Relaxed structures from a DFT study of these cases:
- the reaction InCl3* + N2H4(g) → InCl3(N2H4)* at a top In atom (originally bonded to 5 O) on bare bixbyite In2O3(111)
- the reaction InCl3(N2H4)* + 3 H* (on O) → In vacancy holding 3 H + InCl3(N2H4)(g) at a top In atom (originally bonded to 5 O) on bare bixbyite In2O3(111)
- the reaction In* + 3 HCl(g) + N2H4(g) → In vacancy holding 3 H + InCl3(N2H4)(g) at a top In atom (originally bonded to 5 O) on bare bixbyite In2O3(111)
- the etch reaction 1/2 In2O3(s) + 3 HCl(g) + N2H4(g) → InCl3(N2H4)(g) + 1.5 H2O(g) of bulk In2O3 (Ia-3)
- a top In atom (originally bonded to 5 O) carrying 3 Cl (the surface has 3 H on its O atoms) on bare bixbyite In2O3(111)
- a top In atom (originally bonded to 5 O) carrying 3 Cl and 1 N2H4 (the surface has 3 H on its O atoms) on bare bixbyite In2O3(111)

They can include metastable forms and reference structures, such as a clean host or a free molecule. Learned potentials proposed many of the starting structures, and made any amorphous part.

A slab (Cl3H7In48N2O72), relaxed in r2SCAN+rVV10 with the first 40 atoms held:
132
Lattice="14.3236 0 0 -7.1618 12.4046 0 0 0 27.5" pbc="T T F"
O -0.072 6.263 6
O 1.769 9.211 6
O -1.705 9.331 6
O 3.417 6.011 6.369
O -3.668 6.436 6.37
O 0.243 12.359 6.369
O 10.505 0.03 6.508
O 8.788 2.981 6.468
O 1.933 3.287 6.508
O 5.347 3.3 6.468
O 7.343 6.12 6.468
O 9.039 9.083 6.508
In -0.003 8.268 6.784
In 6.966 1.944 6.857
In 9.152 5.06 6.857
In 5.36 5.396 6.857
In -1.804 5.543 6.966
In 3.259 8.071 6.965
In -1.463 11.191 6.966
In 10.611 2.016 7.104
In 3.6 2.203 7.105
In 1.517 5.307 7.093
In 7.267 8.181 7.105
In -3.327 8.433 7.094
In 1.802 11.065 7.093
In 0.326 2.225 7.333
In -5.4 11.005 7.333
In 5.066 11.575 7.333
O 1.904 0.682 7.372
O 12.775 1.308 7.37
O 6.798 10.41 7.373
O 5.116 0.781 7.595
O 11.085 4.04 7.595
O 5.277 7.579 7.595
O -0.346 4.232 7.854
O 3.665 9.989 7.854
O -3.326 10.585 7.854
O 1.596 7.308 8.069
O -1.633 7.364 8.07
O 0.03 10.133 8.069
O 7.247 2.177 8.947
O 8.778 5.148 8.944
O 5.434 5.063 8.973
O 10.524 1.804 9.223
O 3.481 2.381 9.245
O 7.478 8.209 9.236
O 1.966 4.84 9.399
O -3.919 8.294 9.356
O 1.967 11.627 9.368
O 0.301 1.985 9.464
O -5.589 11.146 9.474
O 5.279 11.676 9.473
In 10.523 3.985 9.735
In 2.051 0.842 9.787
In 5.374 1.325 9.786
In 12.576 1.362 9.826
In 5.583 7.117 9.766
In 6.85 10.221 9.83
In 0.008 4.136 9.964
In 7.136 4.128 9.977
In -3.572 10.324 9.956
In 3.567 10.33 9.981
In 1.751 6.892 10.105
In -2.049 7.433 10.117
In 0.284 10.447 10.123
In 8.724 1.136 10.172
In 8.964 6.968 10.157
In 3.828 4.235 10.325
O -0.29 6.269 10.452
O 1.867 8.984 10.495
O -1.596 9.55 10.502
O -1.94 3.402 10.568
O 5.184 9.035 10.599
O -3.244 12.377 10.58
O 10.817 5.869 10.685
O 6.831 0.057 10.757
O 3.792 6.45 10.758
O 5.568 3.096 11.023
O 8.881 3.232 10.96
O 7.102 6.083 10.999
O 1.642 0.965 11.854
O 12.712 0.968 11.879
O 7.149 10.568 11.882
O 0.284 4.043 12.09
O -3.834 10.113 12.096
O 3.469 10.686 12.107
O 9.111 0.721 12.288
O 9.218 7.525 12.327
O 3.162 4.246 12.431
O -1.948 7.521 12.397
H 6.441 2.585 12.481
In -0.363 6.04 12.595
O 1.476 6.999 12.631
In 2.055 9.119 12.635
O 0.282 10.237 12.551
In -1.804 9.6 12.671
In -3.88 12.233 12.695
In 10.723 6.072 12.815
In 7.177 0.031 12.875
In -1.543 2.973 12.853
In 3.56 6.265 12.872
In 5.337 9.604 12.858
In 11.058 0.195 13.002
In 1.752 2.793 12.986
In 9.019 2.901 13.037
In 8.628 9.497 12.98
In 14.299 0.025 13.13
In 7.42 6.41 13.064
O 6.966 2.204 13.236
H 5.481 4.641 13.364
O 3.781 8.252 13.447
O -1.958 4.983 13.456
O 8.971 4.993 13.458
O -1.934 11.688 13.536
O 10.911 2.262 13.613
O 5.506 5.587 13.572
O 6.937 8.369 13.609
H 4.229 2.183 13.696
O 3.426 1.674 13.872
O 0.058 2.004 13.944
O 5.401 11.46 13.941
O -5.446 11.378 13.953
Cl -2.271 9.03 15.183
H -4.6 11.864 15.31
Cl 0.585 12.152 15.338
In -1.872 11.461 15.685
H 3.188 0.837 15.927
N -3.95 12.232 16.056
H -5.01 11.03 17.23
N -4.548 11.928 17.337
Cl -1.432 11.313 18.018
H -3.782 11.779 17.992
